Compound & Space group & Functional & Permittivity at 633 nm (ε1) & Permittivity at 633 nm (ε2) \\
\hline
La6YIn2 & C2/m, No. 12 & r²SCAN & -12 & 25 \\
NiRu2Ir3 & C2/m, No. 12 & r²SCAN & -29 & 41 \\
CaPd3 & R-3m & r²SCAN & -8.8 & 19 \\
Sc3RuRh2 & P4/mmm, No. 123 & r²SCAN & -4.4 & 11 \\
Co5Ni & P-62m, No. 189 & r²SCAN & -8.2 & 37 \\
YMgIr & P-62m, No. 189 & r²SCAN & -1.9 & 23 \\
Y2Pt4AgGe3 & P-4m2, No. 115 & r²SCAN & -2.9 & 9.5 \\
Sr2RhPdAl4 & Amm2, No. 38 & r²SCAN & -5.6 & 8.4 \\
La2Au4GaGe3 & P-4m2, No. 115 & r²SCAN & 3.0 & 20 \\
Sr2RhPtAl4 & Amm2 & r²SCAN & -4.9 & 8.5 \\
LaNiRhZn & R3m, No. 160 & r²SCAN & -1.5 & 20 \\
ScIrGe & Pnma, No. 62 & r²SCAN & 12 & 18 \\
Sc6MnGa2 & P-62m, No. 189 & r²SCAN & -0.08 & 12 \\
Y2MgRu2 & P4/mbm & r²SCAN & 2.4 & 28 \\
YNbCo4B4 & P4/mmm, No. 123 & r²SCAN & 0.57 & 19 \\
GaV4S8 & F-43m, No. 216 & r²SCAN & 7.5 & 9.6 \\